Computed values

LAK + Boltzmann transport predicts that Mo(110) (bcc) + 8.0 at./nm² C (random deposition + anneal) (mean of 2 samples, 112 Å² surface cell) (remark: the same calculation in r2SCAN missed its lab check) has a 1 − p, with p the Fuchs specularity parameter (0 for specular reflection) of 0.753, an excess resistivity × film thickness per surface, thick-film limit, mean over current directions of 8.20 μΩ cm nm, a thickness-normalized surface resistivity contribution, Δρ·t per surface, thick film, [001] current direction of 9.76 μΩ cm nm and a thickness-normalized surface resistivity contribution, Δρ·t per surface, thick film, [1-10] current direction of 6.64 μΩ cm nm.
RPBE//r2SCAN+rVV10 gives the reaction In* + SiBr4(g) → [1 Si in In's place, with 1 Br adsorbed]* + InBr3(g) at a top In atom (originally bonded to 5 O) on clean (111) surface of bixbyite In2O3 (1.78 nm² cell) (remark: not checked against measurements) a conversion-step reaction energy (negative = exothermic) of -2.68 eV.
r2SCAN gives vacancy-trapped hydrogen in Pd (Fm-3m, #225) (remark: not checked against measurements; run without spin, though r2SCAN would give the crystal moments) a log10 of the vacancy concentration per host atom required to trap 50% of the H at 100 °C of -2.3, a log10 of the vacancy concentration per host atom required to trap 50% of the H at 400 °C of -1.1 and a log10 of the vacancy concentration per host atom required to trap 50% of the H at 800 °C of -0.5.
r2SCAN predicts that Cu (Fm-3m, #225) (in tension along [210], other stresses relaxed) has a frequency of the softest non-translational phonon mode in a small supercell under 7.5% tensile strain (negative values denote imaginary modes) of 1.59 THz.
DD-RSH-CAM predicts that Ti_{C} in 4H-SiC (P6_3mc, #186) (on the 2b site with 4 Si neighbours at a mean 1.88 Å) (remark: less sure for a partly filled d or f shell; this method missed its lab check) has a (3+/2+) thermodynamic transition level above the valence band edge of 0.33 eV, a (3+/2+) thermodynamic transition level below the conduction band edge of 3.01 eV, a (2+/+) thermodynamic transition level above the valence band edge of 1.67 eV, a (2+/+) thermodynamic transition level below the conduction band edge of 1.67 eV, a (+/0) thermodynamic transition level above the valence band edge of 2.70 eV and a (+/0) thermodynamic transition level below the conduction band edge of 0.64 eV. Experiment gives SiC (4H, P63mc) a defect level below the conduction band of 0.17 eV (for Ti, donor).
HSE06 on r2SCAN geometries predicts that a Ga atom (bonded to 4 O; 3.59 Å from the defect) at interstitial H (charge -1; as H on metal; nearest metals Ga at 1.6 Å, Zn at 1.8 Å, Ga at 2.9 Å, Ga at 3.2 Å and Zn at 3.2 Å) in amorphous GaZnO_x (Ga/Zn = 2/1) (remark: such values missed their lab check; a learned potential made the glass; usually not the lowest form at this charge; includes a lasting rearrangement of the glass) has a C_Q(⁷¹Ga) of -13.3 MHz.
rev-vdW-DF2 predicts that freestanding 2H-MoS2 (monolayer, 4% biaxial tensile strain) with one adsorbed Ti atom (remark: such values missed their lab check) has a (2+/+) thermodynamic transition level above the valence band edge of -0.34 eV, a (2+/+) thermodynamic transition level below the conduction band edge of 1.24 eV, an ε(+2/+1) − E_vac of -6.28 eV, a (+/0) thermodynamic transition level above the valence band edge of -0.23 eV, a (+/0) thermodynamic transition level below the conduction band edge of 1.13 eV and an ε(+1/0) − E_vac of -6.16 eV.
r2SCAN+rVV10 predicts that a Br atom (bonded to Ti, and to Ru of the surface; one of 2 alike) of intact adsorbed TiBr4 on clean Ru(0001) (coverage 0.99 per nm²) (remark: partly dissociated, with a bond stretched by over 18%) has a bond distance R(Br–Ti) of 2.53 Å, a length of the Br-Ru bond to the substrate of 2.63 Å and a height above the topmost non-hydrogen atom of the adsorbate-free surface of 2.7 Å.
r2SCAN+rVV10 on rev-vdW-DF2 geometries predicts that an ordered monolayer of the sulfonic acid C18H38O3S (R-SO3H → RSO3* + H*, R = octadecyl, H* on a surface anion) on adsorbate-free Cu2O(111) (4.84 molecules per nm², 3 per cell) (remark: not checked against measurements; a non-stoichiometric surface may be more stable; not every molecule is bonded to the surface; protons moved, so the layer isn't quite the equation's product; includes a rearrangement of the surface) has a grafting energy per molecule from the vapour onto the ungrafted surface (favourable when negative) of -3.20 eV.
HSE06 gives wurtzite-structure GaN containing 16.7 at.% calcium and 8.33 at.% niobium relative to total cations (stress-free, one quasi-random Ga36Ca8Nb4N48 cell, single domain) (remark: not checked against measurements) a piezoelectric stress coefficient e33 of 0.96 C/m², a piezoelectric stress coefficient e31 of -0.40 C/m², a piezoelectric stress coefficient e15 of -0.28 C/m² and a clamped-film piezoelectric coefficient e31,f of -0.79 C/m².
HSE06 gives a •C≡C3 dangling-bond defect centered on a top-layer Si site near the SiO2/4H-SiC{0001} interface (model 4) (0.9 Å into the 4H-SiC from interface 1, the Si face, (0001), of 4H-SiC against SiO2, total charge 0, reaction: C-H + H′2 → C-H′ + HH′) (remark: one path at one site in one model; this method missed its lab check) an energy barrier from the initial state to the transition state of 4.30 eV, a reverse energy barrier of 4.30 eV and an energy difference between final and initial states, E_f − Ei of 0.00 eV.
ωB97M-V/C-PCM//B3LYP-D4 gives neutral Ge–Si bond hydrolysis in Ge(OH)2F–SiH3 (SiGe cluster model) in water (3 further explicit waters, in pure water, associative path) (remark: this method missed its lab check; the change with temperature is unreliable; ωB97M-V's barriers for Ge and SiGe are far above those from measured etch rates) a log10 k (Eyring, per bond, k in s⁻¹, 80 °C, pure water) of -18.2 and a log10 k (Eyring, per bond, k in s⁻¹, 160 °C, pure water) of -14.1.
r2SCAN gives the Si_{Al}-Vac_{Al} complex in alpha-Al2O3 (in its lowest form at each charge) (remark: the supercell may bias an open shell's anisotropy; not checked against measurements) a rate of change of formation energy with (001) in-plane biaxial tensile strain at charge 0 of 115 meV/%, a minimum ∂E_form/∂ε over orientations, uniaxial tension along [100] with lateral relaxation, charge state 0 of 41 meV/% and a strain sensitivity of the defect formation energy under [100] uniaxial tensile stress, signed maximum over orientations (q = 0) of 41 meV/%.
scalar-relativistic PBE0 gives an isolated pair of neutral C and Au atoms (lowest electronic state found, relative to the separate atoms) (remark: not checked against measurements) an interaction energy at a separation of 0.5 Å of 746.9 eV, an interaction energy at a separation of 0.6 Å of 418.9 eV, an interaction energy at a separation of 0.7 Å of 236.9 eV, an interaction energy at a separation of 0.8 Å of 135.4 eV, an interaction energy at a separation of 0.9 Å of 78.41 eV and an interaction energy at a separation of 1 Å of 45.48 eV.
r2SCAN+rVV10 predicts that the reaction Si-H + HBr → Si-Br + H2 of one molecule with one Si-H bond in amorphous SiCN:H dielectric whose H atomic fraction is 39% (represented by Si36N22C28H54) (at one 1.49 Å bond picked for a low product, with the attacked Si bonded to 1 H and 3 N, and the leaving H to 1 Si, in the product) (remark: the glass is a bond-switching model) has an attacked-Si Bader charge of 2.97 e and a Bader charge of the bromine from the molecule of -0.71 e.
r2SCAN+rVV10 gives the reaction O-H* + O-ZnEt* → (O)2Zn* + C2H6 (later ligand exchange; following O-H* + ZnEt2 → O-ZnEt* + C2H6; the grafted Zn is bonded to one O and one OH of the surface) on OH-covered wurtzite ZnO(0001) with 5.6 bridging OH groups per nm² (1.08 nm² cell) (remark: this method missed its lab check on barriers; may be largely strain; the polar slab has an unscreened field) an E_act of 1.43 eV and a barrier for the back reaction of the adsorbed products of 0.74 eV.